[DFT (LDA)] 8-formula-unit SrTiO₃ perovskite supercell with 4 Ca substituted for Sr, single SQS, (110) film under +2% biaxial strain, space group P1 (remark: not checked against measurements; for one orientation of the dopants): average in-plane stress σ_avg (> 0 for tension) = 6.9 GPa